Formula  Symmetry  Theory  Hull distance [meV/atom]  E_coh [eV per atom]  Calculated density [g cm⁻³]  Spin-orbit-corrected formation energy per atom [eV per atom]
K2Pt3S6U  Fmmm, No. 69  r²SCAN  6  4.64  6.21  -1.137